Calculated properties

compound; space group; theory; result
Th3MoN6; Cmc21; r²SCAN shifted to the HSE06 gap; "threshold energy for direct absorption of 1 per micrometer 3.39 eV; calculated onset–gap separation (E_onset − E_gap) 0.31 eV; threshold energy for direct absorption of 10 per micrometer 3.58 eV; optical absorption coefficient for vertical transitions at a wavelength of 589 nm 0.00 per μm; limiting efficiency of a 0.5-micrometre-thick solar cell based on the direct absorption spectrum 1.7 %"
Pt3CoLa2As4; P-4m2, no. 115; r²SCAN; "worst-axis ρ0λ 63.7 ×10⁻¹⁶ Ω m²; charge-current spin polarization Pj 43 %"
Ag(C8H6ON4S)(PF6); Cm, no. 8; r²SCAN+rVV10; "effective mass of electrons in the layer plane 2.1 m₀; n-type DOS effective mass 5.3 m₀; effective density of states in the conduction band at room temperature 3e+20 cm^-3; gap to the next-higher conduction band 0.36 eV; effective mass of a hole (m*h) 1.9 m₀; in-plane mh* 1.3 m₀"
GaCsS3; P21/c, no. 14; r²SCAN+rVV10; "n-type DOS effective mass 2.7 m₀; effective density of states in the conduction band at room temperature 1.1e+20 cm^-3; gap to the next-higher conduction band 0.01 eV; effective mass of a hole (m*h) 3.0 m₀; hole density-of-states effective mass 3.7 m₀; valence band effective density of states Nv at room temperature 1.8e+20 cm^-3"
Rh3PtLi3O8; R-3m, no. 166; r²SCAN + SOC; "spin splitting of the valence band 0.00 meV; valence-band spin-splitting coefficient α 0.00 eV Å; SOC-induced conduction-band spin splitting 0.00 meV; conduction-band spin-splitting coefficient α 0.00 eV Å"
ZnRhCoV; P4mm, no. 99; r²SCAN; "Im ε_inter at ħω = 3 eV 25; Im ε_inter at ħω = 5 eV 9.3"
ordered FrBr0.5Cl0.5; R-3m, no. 166; r²SCAN+rVV10; formation energy -2.1 eV/atom
Ir2MnNb; P4/mmm, no. 123; r²SCAN; "average Bader volume per Nb atom 11.9 Å³; average Bader volume per Mn atom 10.2 Å³; average Bader volume per Ir atom 18.6 Å³"
Co5Zr4Y; P4/mmm, no. 123; r²SCAN; "Im ε_inter at ħω = 0.5 eV 39; Im ε_inter at ħω = 0.75 eV 21; Im ε_inter at ħω = 1 eV 15; Im ε_inter at ħω = 1.25 eV 13; Im ε_inter at ħω = 1.5 eV 13; Im ε_inter at ħω = 2 eV 17"
C24H18Cl4Mn2N12; P-1, no. 2; r²SCAN+rVV10; "bulk/shear modulus ratio 3.17; speed of sound (longitudinal) 3.49 km/s; shear-wave speed cs 1.64 km/s; average speed of sound 1.85 km/s; θD 244 K; minimal lattice thermal conductivity (k_min) 0.74 W/m·K"
PuCu2Rb2S4; C2/m, no. 12; r²SCAN; unsigned on-site spin magnetic moment (Pu, w/ SOC) 3.93 μ_B
WRu2Pt; P4/mmm; r²SCAN; worst-axis ρ0λ 12.7 ×10⁻¹⁶ Ω m²